Simulation summary

Within HSEsol, monoclinic LiSr8Co14RuO32 [Pm, no. 6] (remark: the magnetic order is undecided) is found to have a maximum atomic magnetic moment μ_max of 1.42 Bohr magnetons and a Js of 0.06 T. triclinic Mn4Rh6O19 (manganese rhodium oxide) [P-1, no. 2] was studied in DFT-r2SCAN (remark: the magnetic order is undecided), where its maximum atomic magnetic moment μ_max equals 2.45 Bohr magnetons, its Js equals 0.32 T, its abs((N_↑ − N_↓)/(N_↑ + N_↓)) at EF equals 97 % and its energy advantage of parallel spin alignment over the best alternative arrangement equals 1 meV per magnetic atom. V4O9 [C2/c] was studied in r2SCAN+U, where its maximum atomic magnetic moment μ_max equals 1.40 Bohr magnetons, its Js equals 0.12 T and its energy advantage of parallel spin alignment over the best alternative arrangement equals 3 meV per magnetic atom. V5O6 [P3112] was studied in DFT-r2SCAN, where its maximum atomic magnetic moment μ_max equals 1.89 Bohr magnetons, its Js equals 0.00 T and its energy advantage of parallel spin alignment over the best alternative arrangement equals -270 meV per magnetic atom. LiNbO3-type lead nickelate was studied in r2SCAN+U, where its maximum atomic magnetic moment μ_max equals 1.67 Bohr magnetons, its Js equals 0.00 T and its energy advantage of parallel spin alignment over the best alternative arrangement equals -45 meV per magnetic atom. Within r2SCAN+U, Sc7V9O24 [P1] (remark: the magnetic order is undecided) is found to have a maximum atomic magnetic moment μ_max of 1.57 Bohr magnetons, a Js of 0.47 T and an energy advantage of parallel spin alignment over the best alternative arrangement of 0.0 meV per magnetic atom. Within DFT-r2SCAN, rhombohedral Ni15Zn12Al2As2 (nickel zinc aluminum arsenide) [R-3m, no. 166] (remark: the magnetic order is undecided) is found to have a maximum atomic magnetic moment μ_max of 0.23 Bohr magnetons, a Js of 0.06 T, an abs((N_↑ − N_↓)/(N_↑ + N_↓)) at EF of 20 % and an energy advantage of parallel spin alignment over the best alternative arrangement of 0.0 meV per magnetic atom. Within DFT-r2SCAN, MgCoPt2 [I4/mmm] is found to have a maximum atomic magnetic moment μ_max of 2.16 Bohr magnetons, a Js of 0.47 T, an abs((N_↑ − N_↓)/(N_↑ + N_↓)) at EF of 34 % and an energy advantage of parallel spin alignment over the best alternative arrangement of 8 meV per magnetic atom.